monoclinic TlBa24N8F23 (space group Cm) was studied in r2SCANh (remark: the magnetic order is undecided), where its largest atomic moment equals 0.47 μB and its magnetisation equals 0.02 T.
Ti<sub>16</sub>Fe<sub>12</sub>CuCa<sub>3</sub>O<sub>48</sub> (space group Cm) was studied in r2SCAN+U (remark: the magnetic order is undecided), where its largest atomic moment equals 3.98 μB, its magnetisation equals 0.54 T and its lead of parallel spins over the best other order equals -2 meV per magnetic atom.